DFT results

Compound & Space group & Case & Functional & Result \\
\hline
orthorhombic Be$_{2}$MgSe$_{3}$ & No. 43 & - & HSE06 & calculated min. direct gap 3.58 eV; calculated SOC-corrected band gap 3.44 eV \\
ilmenite-type ZnTiO3 & R-3 & - & r²SCAN & net magnetization 0.0 μ_B/atom \\
Co2Sn & Cmcm & - & r²SCAN & mass density 9.45 g/cm^3; decomposition energy (negative if stable) 283 meV per atom; atomisation energy per atom 3.95 eV/atom; density of states at the Fermi energy 0.69 per eV per atom \\
orthorhombic CrLiO$_{4}$Sn & No. 74 & - & HSE06 & highest magnetic moment on any atom 2.48 Bohr magnetons; volume magnetization μ$_{0M}$ 0.00 T; energy by which FM order is favored over the best competing order -10 meV per magnetic atom \\
Cs2LiBiF6 & Fm-3m & - & r²SCAN & atomic volume 18 Å3/atom \\
C1b MnPtSb & - & - & r²SCAN & ΔE$_{f}$ -0.6 eV/atom \\
tetragonal O$_{7}$Sr$_{3}$Zr$_{2}$ & No. 139 & - & diffusion Monte Carlo on cohesion (with LDA's fixed nodes, against r²SCAN) & diffusion Monte Carlo correction to the cohesive energy -0.01 eV/atom \\
monoclinic calcium gallate (CaGa$_{2}$O$_{4}$) & No. 5 & - & HSE06 & calculated min. direct gap 4.56 eV \\
rhombohedral C$_{2}$TiV$_{2}$ & No. 166 & double counting: fixed, bands: r2scan, kelvin: 600 & r²SCAN+DMFT at 600 K with a fixed double counting, paramagnetic & energy gap from paramagnetic DMFT 0.0 eV; mass enhancement m*/m from DFT+DMFT 1.20; long-time local moment from DMFT 0.10 Bohr magnetons; instantaneous local moment (DFT+DMFT) 1.715 Bohr magnetons \\
spinel cobalt gallate & - & - & HSE06 & calculated min. direct gap 3.75 eV; mass density 5.99 g/cm^3; decomposition energy (negative if stable) -46 meV per atom \\
SrCa(O2)2 & P4/mmm & - & derived from diffusion Monte Carlo on cohesion (with LDA's fixed nodes) and from the RPA on formation and cohesion (on r²SCAN's orbitals) & RPA underestimation of the cohesive energy 0.15 eV/atom \\
triclinic La$_{5}$Mo$_{4}$O$_{16}$ & No. 1 & - & r²SCAN+U & B$_{0}$ 139 GPa \\
monoclinic O$_{4}$VZr & No. 13 & - & r²SCAN+DMFT on the frontier bands at 600 K, paramagnetic & calculated paramagnetic-state energy gap from dynamical mean-field theory applied to the frontier bands 2.02 eV; long-lived μ$_{loc}$ (DMFT, frontier bands) 1 Bohr magnetons \\
orthorhombic nickel chromate (NiCrO$_{4}$) & No. 63 & (112) slab & r²SCAN & surface energy γ 0.6 J/m^2 \\
Fe6CoGe & R-3m & - & r²SCAN & shear modulus 85 GPa; E-modulus 220 GPa \\
monoclinic Ca$_{2}$GaGeN & No. 11 & (012) slab & r²SCAN & surface energy γ 0.8 J/m^2 \\
orthorhombic Sc$_{2}$Si & No. 62 & - & r²SCAN+rVV10 & highest magnetic moment on any atom 0.49 Bohr magnetons; volume magnetization μ$_{0M}$ 0.35 T; magnitude of the spin polarization at the Fermi level 15 %; energy by which FM order is favored over the best competing order 26 meV per magnetic atom \\
BaFe2O4 & Cmc21 & - & HSE06 & ΔE$_{f}$ -2.2 eV/atom \\
hexagonal AgLaMg & No. 189 & - & revTPSS & mass density 5.88 g/cm^3; density of states at the Fermi energy 1.01 per eV per atom \\
Sr2SiS4 & P21/m & - & r²SCAN & shear modulus 18 GPa; E-modulus 48 GPa \\
hexagonal Al$_{3}$NiY$_{10}$ & No. 194 & (10$\bar{1}$3) slab & r²SCAN & surface energy γ 1.2 J/m^2 \\
rhombohedral C$_{6}$H$_{12}$PN$_{3}$ & No. 160 & (01$\bar{1}$2) slab & r²SCAN & surface energy γ 0.1 J/m^2 \\
M'-ytterbium tantalate & - & - & r²SCAN & shear modulus 76 GPa; E-modulus 195 GPa \\
orthorhombic Mn$_{3}$Os$_{5}$ & No. 65 & - & r²SCAN & highest magnetic moment on any atom 3.24 Bohr magnetons; volume magnetization μ$_{0M}$ 0.11 T; magnitude of the spin polarization at the Fermi level 12 %; energy by which FM order is favored over the best competing order -150 meV per magnetic atom \\
Pb2SiSe4 & P21/c & (10-1) surface & r²SCAN+rVV10 & surface energy γ 0.3 J/m^2 \\
monoclinic MgO$_{6}$Sr$_{2}$Te & No. 12 & - & r²SCAN & atomic volume 12 Å3/atom \\
cubic Ni$_{4}$Sr$_{3}$Zn$_{4}$ & No. 217 & - & linear response in LDA & Stoner factor (maximum value) 0.57 \\
cubic B$_{6}$Co$_{21}$Ga$_{2}$ & No. 225 & - & r²SCAN & B$_{0}$ 239 GPa \\
hexagonal MnOs & No. 187 & - & r²SCAN & mass density 14.87 g/cm^3; decomposition energy (negative if stable) 115 meV per atom; atomisation energy per atom 5.63 eV/atom; density of states at the Fermi energy 0.75 per eV per atom \\
monoclinic Pt$_{6}$Si$_{5}$ & No. 11 & (21$\bar{3}$) slab & r²SCAN & surface energy γ 1.6 J/m^2 \\
Li8TaNb7O24 & R3 & - & r²SCAN & B$_{0}$ 119 GPa \\
cubic Ga$_{8}$Os$_{4}$Zr$_{3}$ & No. 225 & - & r²SCAN & calculated energy gap 0.0 eV \\